Calculated properties

Calculations on Pd3Cu3Sn2 in R-3m, no. 166 (fixed Ni3Cu3Sn2 cell) with PBE yield a mean nearest-neighbor separation of 2.548 angstrom and an average of the 14 shortest interatomic distances from the Pd site of 2.815 angstrom.